At the r²SCAN + T-matrix and Boltzmann transport level, the In vacancy in zinc-blende indium monophosphide (F$\bar{4}$3m) (q = -3, no scattering by free electrons or holes) (remark: this method missed its lab check on dopants that give free carriers; the defect's scattering is probably a little low; the change in the bonds probably reaches beyond the atoms calculated; a lower structure may have been missed; this charge state may not be the stable one) shows a defect concentration at which κ$_{latt}$(300 K) is 10% below its defect-free value of 1.1e+18 per cm³ and a defect concentration at which κ$_{latt}$(300 K) is 50% below its defect-free value of 1.6e+19 per cm³.
According to ωB97M-V//ωB97X-D3(BJ), the gas-phase ion-pair formation e⁻ + Si(NMe2)(OMe)3 → Si(OMe)3⁺ + NMe2⁻ + e⁻ (remark: not checked against measurements) has a 0 K thermochemical threshold energy of 9.94 eV.
According to HSE, Ga on the Al site in corundum (aluminium oxide) (charge -1, spin 1/2, about C3 symmetry, nucleus: O with 4 Al at 1.82 to 2.03 Å, 4.2 Å from the atom with the most spin, mean of 3 alike) (remark: this charge is never the stable one) has a ¹⁷O hyperfine coupling (A$_{xx}$ + A$_{yy}$ + A$_{zz}$)/3 of -9.89 MHz, an anisotropic part b of the ¹⁷O hyperfine interaction (A∥ = a$_{iso}$ + 2b) of -0.65 MHz, a site spin magnetisation (Voronoi-cell integration) of 0.005 electrons, a site-projected net spin of s character (PAW sphere) of 0.001 electrons and a site-projected net spin of p character (PAW sphere) of 0.002 electrons.
According to HSE06 on r²SCAN geometries, an O atom (bonded to 1 In, 1 Ga and 1 Zn; 2.91 Å from the defect) at interstitial H (charge -1; as H on metal; nearest metals Ga at 1.6 Å, Zn at 1.7 Å, In at 3.3 Å, Ga at 3.4 Å and In at 3.4 Å) in amorphous InGaZnO4 of low density (5.24 g/cm³) (remark: such values missed their lab check; a learned potential made the glass; usually not the lowest form at this charge) has a ¹⁷O quadrupole coupling C_Q (eQV_zz/h) of 4.29 MHz.
At the HSE level, substitutional O next to substitutional Ge in diamond (carbon) (lowest-energy structure taken separately for each charge) shows an E(0/-) - E$_{VBM}$ of 3.78 eV, a rate of change with pressure of E$_{T}$ − E$_{V}$ for the (0/-1) level of 10 meV/GPa and a rate of change with pressure of E$_{C}$ − E$_{T}$ for the (0/-1) level of -5 meV/GPa.
At the RPBE level, a single copper adatom on Co(0001) whose surface layer is a quarter Ir (remark: the same calculation in r2SCAN+rVV10 missed its lab check on metal adatoms; the added element's arrangement is assumed) shows an adsorption energy referenced to the isolated gas-phase atom (negative if bound) of -2.517 eV.
According to ωB97M-V//ωB97X-D3(BJ), gaseous GaMe3(PH3) (name: trimethyl(phosphine)gallium) has a C 2p character of the orbital vacated on vertical ionization of 75 %, a Ga 4p character of the orbital vacated on vertical ionization of 11 %, a H 1s character of the orbital vacated on vertical ionization of 7 %, a C 2s character of the orbital vacated on vertical ionization of 4 % and a √⟨r²⟩ of the orbital emptied upon vertical ionization of 1.9 Å.
At the LC-ωPBE level, Si DB with N_2O backbonding near the Si$_{2}$N$_{2}$O/Si(001) interface (3.5 Å into the amorphous Si2N2O from interface 1, total charge 0, reaction: Si• + H2 → Si-H + H) (remark: one path at one site in one model; not checked against measurements) shows an E$_{IS}$ relative to neutral DB + H$_{2}$(g) of 0.66 eV, an energy at the top of the minimum-energy path relative to the unreacted neutral dangling bond and isolated H$_{2}$ of 0.91 eV, a relative energy of the final state (zero: separated neutral dangling bond and H$_{2}$ gas molecule) of 0.73 eV and a ΔE of reaction, isolated reactants to isolated products of 0.39 eV.
At the r²SCAN level, substitutional Zn next to substitutional Zn in elemental silicon-I (charge state -2) (remark: such values missed their lab check; one k-point can split like atoms by about 0.3 eV; the frozen core may make Si's shifts 10 to 20% too large) shows a ΔE$_{B}$(Si 2p) relative to the perfect crystal (initial state, mean of 6 atoms 3.0 Å from the defect centre) of -1.09 eV, a ΔE$_{B}$(Si 2p) relative to the perfect crystal (initial state, mean of 3 atoms 4.1 Å from the defect centre) of -0.61 eV and a ΔE$_{B}$(Si 2p) relative to the perfect crystal (initial state, mean of 6 atoms 4.8 Å from the defect centre) of -0.46 eV.
According to r²SCAN+rVV10, monatomic S adsorbed on bare (100)-oriented germanium with p(2×2) dimer buckling (adsorbate density 0.78 nm^-2) has an adsorbate net charge from Bader analysis of -0.73 e, a vacuum level shift ΔE$_{vac}$ due to adsorption of 0.22 eV and a size of the Hirshfeld-partitioned spin moment on the adsorbed species of 0.00 μ_B.
At the RPBE//rev-vdW-DF2 level, H loss from cyclo[C(CHCH$_{3}$)CHCHCHCH]* to the surface, giving cyclo[C(CHCH$_{2}$)CHCHCHCH]* + H*, on Mo(110) (remark: not checked against measurements) shows an energy change of the surface reaction, each species adsorbed on its own of -0.67 eV.
At the scalar-relativistic r²SCAN level, the Al + Pt system (two neutral atoms in free space) (best candidate found for the electronic ground state) shows a HOMO eigenvalue at an interatomic distance of 1.2 Å of -4.18 eV, a HOMO eigenvalue at an interatomic distance of 1.3 Å of -4.26 eV, a HOMO eigenvalue at an interatomic distance of 1.4 Å of -4.43 eV, a HOMO eigenvalue at an interatomic distance of 1.5 Å of -4.62 eV, a HOMO eigenvalue at an interatomic distance of 1.6 Å of -4.77 eV and a HOMO eigenvalue at an interatomic distance of 1.8 Å of -5.00 eV.